Computed values

compound, space group, system, method, remark, result
Mg2AlNbO6, R3, -, G0W0@r2SCAN, -, calculated smallest vertical QP gap minus fundamental QP gap (G₀W₀ without e–h interaction) 0.20 eV
TiMn3RuP4, P21/m, -, r2SCAN+rVV10, -, theoretical density 6.53 g/cc; formation energy with respect to competing phases 402 meV per atom; cohesive energy E_c 4.41 eV/atom; density of states at the Fermi level 0.38 per eV per atom
zinc manganese oxide Zn3Mn5O8, I-43m, -, r2SCANh, -, maximum atomic magnetic moment μ_max 4.00 μB; magnetic polarization J 0.00 T; energy of the lowest non-ferromagnetic order relative to the ferromagnetic state -149 meV per magnetic atom
Ga2IrO5, C2/m, -, r²SCAN, -, ΔE_f -1.62 eV/atom
iron indium tungsten oxide FeInWO6, P312, -, r2SCAN+U, -, spin-spiral energy gain over the lowest collinear state 0.3 meV per magnetic atom
TeO3 (tellurium trioxide), C2/c, (010) face, r²SCAN, -, surface energy 0.37 J/m²
full-Heusler MnCo2Ge, -, -, r²SCAN, -, shear modulus μ 108 GPa; tensile modulus 277 GPa
SrFe2TeO6, Cmc21, -, r²SCAN, -, net spin moment 0.00 μ_B/atom
copper thorium oxide Cu6ThO8, Fm-3m, -, r2SCAN+U, -, shear modulus μ 41 GPa; tensile modulus 113 GPa
niobium vanadium oxide Nb3V2O8, P-1, -, r²SCAN, -, B_0 189 GPa
strontium platinum selenide SrPt3Se4, Pm-3n, (110) face, r2SCAN+rVV10, perhaps lowered by a distortion, surface energy 0.84 J/m²
molybdenum iron aluminum silicide MoFe3Al6Si2, P4/nmm, (111) face, PBEsol, -, surface energy 2.00 J/m²
GaGeSi2N5, P21/m, -, r²SCAN, -, theoretical density 4.41 g/cc; cohesive energy E_c 5.19 eV/atom
ScInO3, R-3, -, r²SCAN, -, calculated electronic band gap 3.90 eV
Mg2SiO4 (magnesium orthosilicate), Pbam, (111) face, r²SCAN, -, surface energy 1.15 J/m²
Fe-Sn compound Fe9Sn, I4/m, -, r²SCAN, -, ΔE_f 0.05 eV/atom